Formula, Space group, Case, Theory, Remark, Result
Hf4AuAgAl6, C2/m, "neutral Al vacancy (next to 2 Ag and 4 Al), 36-atom cell, from the pure elements", DFT (PBE), doubtful: it includes the strain energy of another functional's geometry, formation energy E_f 2.25 eV
NiPd intermetallic, R-3m, "(11-20) surface, 3.9 Å thin film", DFT (PBE), -, electron work function 4.43 eV